Ta8W [I4/mmm]
functional: PET-MAD-S 1.6 (machine-learned potential)
lowest optical phonon at the zone centre (negative if imaginary): 65.92 cm⁻¹